DFT results

## Sc$_2$Sb in P4/nmm
DFT (r2SCAN) results
log moment slope with log volume: 1.25
hydrostatic bulk modulus: 76.0 GPa

## MgFe2Al10 in Cmcm
DFT (r2SCAN) results
log moment slope with log volume: 6.46
hydrostatic bulk modulus: 94.4 GPa

## SrY$_2$Mg$_9$ in R$\bar{3}$m
DFT (r2SCAN) results
log moment slope with log volume: 0.38
hydrostatic bulk modulus: 37.8 GPa

## Fe$_5$NiRh$_2$ in I4/mmm
DFT (r2SCAN) results
log moment slope with log volume: 0.39
hydrostatic bulk modulus: 198 GPa

## MnRhPt6 in Fm-3m
DFT (r2SCAN) results
log moment slope with log volume: 0.52
hydrostatic bulk modulus: 250 GPa

## AlCr3VTe8 in R3m
r2SCAN+rVV10 results
log moment slope with log volume: 0.56
hydrostatic bulk modulus: 45.9 GPa

## Mn$_2$CoB$_2$ in P4/mbm
DFT (r2SCAN) results
log moment slope with log volume: 0.80
hydrostatic bulk modulus: 221 GPa

## LaMnCuP2 in I-4m2
DFT (r2SCAN) results
log moment slope with log volume: 0.63
hydrostatic bulk modulus: 87.1 GPa

## FeRh8Pt2 in C2/m
DFT (r2SCAN) results
log moment slope with log volume: 1.05
hydrostatic bulk modulus: 265 GPa

## TiV$_5$Mn$_4$ in P4/mmm
DFT (r2SCAN) results
log moment slope with log volume: 2.23
hydrostatic bulk modulus: 81.9 GPa

## Y2MgRu2 in Immm
DFT (r2SCAN) results
log moment slope with log volume: 4.31
hydrostatic bulk modulus: 87.5 GPa

## Ti4VRu5 in P4/mmm
DFT (r2SCAN) results
log moment slope with log volume: 5.95
hydrostatic bulk modulus: 232 GPa

## CrCoPt$_6$ in P4/mmm
DFT (r2SCAN) results
log moment slope with log volume: 0.47
hydrostatic bulk modulus: 236 GPa

## CrBiTe2 in R-3m
r2SCAN+rVV10 results
log moment slope with log volume: 0.61
hydrostatic bulk modulus: 47.0 GPa

## Mg$_2$CoGe$_2$ in C2/m
DFT (r2SCAN) results
log moment slope with log volume: 9.11
hydrostatic bulk modulus: 79.8 GPa

## NiPt$_9$Sn$_2$ in P4/mmm
DFT (r2SCAN) results
log moment slope with log volume: 0.71
hydrostatic bulk modulus: 225 GPa